Calculated properties

* Mn2Ru(CN)6 (P-31m, #162): DFT (r2SCAN) (remark: without scattering by spins) r2SCAN-BTE κl ∥ a at 300 K 2.61 W m⁻¹ K⁻¹, b-axis κl at T = 300 K obtained by solving the BTE with the r²SCAN functional 2.61 W m⁻¹ K⁻¹, κL,c(300 K) from DFT (r2SCAN) + phonon BTE 3.14 W m⁻¹ K⁻¹, direction-averaged phonon thermal conductivity of the isotopically pure crystal at 300 K from the Boltzmann transport equation with r2SCAN 2.79 W m⁻¹ K⁻¹, LTC in the direction of easiest heat flow at 300 K from the phonon Boltzmann equation at the r2SCAN level 3.14 W m⁻¹ K⁻¹